DFT results

Compound, Space group, Theory, Spectral width of the hyperbolic regime [eV], Average interband dielectric loss factor ε″ over the 800–2500 nm band
tetragonal Pd₈Bi₂As, P4/mmm, r²SCAN, 0.00, 35
monoclinic La₂PtGa, P2₁/m, r²SCAN, 0.00, 41
tetragonal LaRhPdSn₂, P4/nmm, r²SCAN, 0.00, 30
orthorhombic HfCu₅Zn₇, Imm2, r²SCAN, 0.00, 66
orthorhombic Co₃Cu₂Al₈, Cmmm, r²SCAN, 0.00, 36
tetragonal La₂Pt₃AuZn₄, P4̄m2, r²SCAN, 0.00, 39
hexagonal YbNi₂Zn₃, P6/mmm, r²SCAN, 0.00, 41
hexagonal Ti₂AgC, P6₃/mmc, r²SCAN, 0.00, 41
Sr3CaRh, C2/m, r²SCAN, 0.00, 31
hexagonal Ca₂PtZn₃, P6₃/mmc, r²SCAN, 0.00, 38
rhombohedral Y₂Pt₂Zn₁₅, R3̄m, r²SCAN, 0.00, 57
monoclinic NaCuSe₃, C2/c, r²SCAN, 0.00, 19